DFT results

A surface Ta atom (bonded to H and 5 N; 0.6 Å below the adsorbate-free surface's top heavy atom; one of 3 alike) beside reacted SiH3Cl (split into SiH2 (on N and Ta), H (on Ta) and Cl (on Ta)) on bare cubic TaN(100), distorted (coverage 0.65 per nm²) was studied in r²SCAN+rVV10 (remark: the thin slab distorts; the surface is metastable, as it has a lower form; other products may be lower), where its bonded Ta–H distance equals 1.96 Å, its smallest bond length d(Ta–N) equals 2.21 Å and its distance from Ta to its farthest bonded N neighbor equals 2.35 Å. A surface Ta atom (bonded to H and 10 Ta, and to C of the adsorbate; level with the adsorbate-free surface's top heavy atom; one of 3 alike) beside the adsorbed product of the step AlMe2* → AlMe* + Me* (earlier: AlMe3 monomer dissociates at its bond to Me) on bare Ta(110) (coverage 0.81 per nm²) was studied in r²SCAN+rVV10 (remark: the product may have lower forms), where its bonded Ta–H distance equals 2.30 Å, its shortest Ta-Ta bond distance equals 2.78 Å, its longest Ta–Ta bond length equals 3.30 Å and its r(Ta_surf–C_ads) equals 2.44 Å.